Ga₂Rh₃Zn in P4/mmm by r²SCAN => mean Bader charge (Rh) -0.62 e, mean Bader charge (Zn) 0.48 e, mean Bader charge (Ga) 0.69 e
Ce₄O₁₁U₂ in C2 by r2SCAN+U => site moments (U) 1.61 μB
Sb₂ScV₂Zr in I4mm by r²SCAN => unscreened plasma energy of free electrons 2.61 eV, least unscreened plasma energy over polarisations 1.60 eV, lowest plasmon 17.25 eV, sunlight absorbed by an opaque piece 49 %, daylight through a 10 nm film 28 %, width of hyperbolic range 0.00 eV
MnCoP2 in Pmc21 by r²SCAN => field gradient Vzz (Mn) -2.65 ×10²¹ V/m², field gradient's asymmetry (Mn) 0.95, quadrupole coupling size (Mn) 21.2 MHz, highest NQR line (Mn) 5.65 MHz, field gradient Vzz (Co) 1.66 ×10²¹ V/m², field gradient's asymmetry (Co) 0.50